compound; theory; remark; forward activation barrier from the adsorbed reactant [eV]
HCOO* dissociation to HCO* + O* at the (101̄1) surface of ruthenium; optB88-vdW//rev-vdW-DF2; the same calculation in rev-vdW-DF2 missed its lab check; 0.83
H–O bond scission of OH* to H* + O* over Mo(111); optB88-vdW//rev-vdW-DF2; the same calculation in rev-vdW-DF2 missed its lab check; 0.94